Within BEEF-vdW (VASP), O on Pt(111) is found to have an adsorption energy E_ads of O at 1/4 monolayer of -1.00 eV, a differential O adsorption energy from 1/4 to 1/2 ML of -0.476 eV, a Δφ(θ = 1/4 ML) of 0.22 eV and an out-of-plane O vibration frequency at 1/4 monolayer of 432 cm-1.
Within PET-MAD (a learned potential), O2 on a clean Pt monolayer on Nb(110) under +3.3% strain is found to have a ΔE‡(O2 dissociation) of 0.00 eV and a reaction energy for dissociative O2 adsorption of -3.54 eV.
Within the mean of r2SCAN and BEEF-vdW, oxygen adsorbed on Al(111) strained by +5% is found to have an adsorption energy E_ads of O at 1/4 monolayer of -4.52 eV, a differential O adsorption energy from 1/4 to 1/2 ML of -5.02 eV, a ΔE_ads(O, 1/2 → 1 ML) of -5.35 eV, a Δφ(θ = 1/4 ML) of -0.01 eV, an out-of-plane O vibration frequency at 1/4 monolayer of 366 cm-1 and a ΔE_swap of the top two layers with O adsorbed of 0.00 eV per atom.
sample 14 of the contact of amorphous Ti0.50Si0.50 on silicon with Si replaced by B at plane 4, site 4 (4 Si neighbours) was studied in HSE06 with spin–orbit coupling, where its dopant segregation energy referenced to the bulk equals -0.811 eV and its ΔΦBn equals 0.580 eV.